At the r2SCAN + a Boltzmann size-effect model level, C54 TiSi2 in Fddd ((110) top surface, current along [1-10], single crystal with fully diffuse surfaces, with a the shortest axis and c the longest) (remark: not checked against measurements; its bulk resistivity comes from a calculation that missed its lab check) shows a thin-film resistivity at 295 K (5 nm thick) of 22.8 μΩ cm, a thin-film resistivity at 295 K (10 nm thick) of 17.0 μΩ cm and a thin-film resistivity at 295 K (20 nm thick) of 13.9 μΩ cm.
At the r2SCAN meta-GGA level, SnO2 (P42/mnm) with Nb on 6.25% of the Sn sites (1.7×10²¹ cm⁻³) (periodic array of neutral dopants, at the undoped r2SCAN lattice) (remark: the same calculation in HSE06 missed its lab check; dopant states pin the Fermi level, so the carrier count is an estimate) shows a change from spin-orbit coupling in the optical effective mass (undoped host with as many electrons in rigid bands) of 0.0 %.
At the r2SCAN+rVV10 level, substitutional N on the O site at the 180° domain wall lying in the (100) plane of tetragonal PbTiO₃ (with a and b clamped to SrTiO3, charge -1, defect at (0.5, 0, 0.5) of the non-polar parent's cell, one defect per 65 Å² of wall, wall moving held flat) (remark: not checked against measurements; uncorrected for its images' field, which can attract the wall) shows a barrier for the wall to step through the defect (easier direction) of 0.314 eV, a barrier for the wall to step through the defect (harder direction) of 0.314 eV, a highest overall climb for the wall to pass the defect (easier direction) of 0.360 eV and a highest overall climb for the wall to pass the defect (harder direction) of 0.361 eV.
At the B2GP-PLYP-D3(BJ)//ωB97X-D3(BJ) level, the gas-phase ion-pair formation e⁻ + c-C4H6F2 → C4H5F2⁺ (SMILES FC1(F)[CH]CC1) (rearranged) + H⁻ + e⁻ (parent molecule: 1,1-difluorocyclobutane) (remark: not checked against measurements) shows a thermochemical threshold energy at 0 K of 10.77 eV.
At the r2SCAN-D4//ωB97X-D3(BJ) level, the gas-phase dissociation TaF5(SMe2) → TaF4(SMe2) + F (remark: not checked against measurements) shows a bond dissociation energy at 0 K of 6.32 eV.
According to r2SCAN meta-GGA, ZrSi2-type LuGe₂ (remark: not checked against measurements) has a ballistic conductance per area (across the (001) plane) of 0.718 ×10¹⁵ S/m², a ballistic conductance per area (across the (100) plane) of 0.612 ×10¹⁵ S/m², a ballistic conductance per area (across the (010) plane) of 0.389 ×10¹⁵ S/m², a ballistic conductance per area (across the (110) plane) of 0.604 ×10¹⁵ S/m², a ballistic conductance per area (across the (101) plane) of 0.641 ×10¹⁵ S/m² and a ballistic conductance per area (across the (011) plane) of 0.708 ×10¹⁵ S/m².
At the PBEsol on rescaled r2SCAN geometries level, the neutral point defect Vac_V in trigonal V₂N (divanadium nitride) in P-31m, #162 (removed V referred to the pure element) (remark: not checked against measurements) shows a formation energy of 3.0 eV.
At the scalar-relativistic MP2 level, a pair of neutral V and Rb atoms in vacuum (lowest electronic state found, classical scattering by the repulsive part of the potential, by centre-of-mass energy) (remark: not checked against measurements; less sure, as one determinant describes the pair poorly) shows a momentum-transfer cross section (at 100 eV) of 4.06 Å², a momentum-transfer cross section (at 300 eV) of 2.47 Å², a momentum-transfer cross section (at 1000 eV) of 1.28 Å² and a momentum-transfer cross section (at 3000 eV) of 0.627 Å².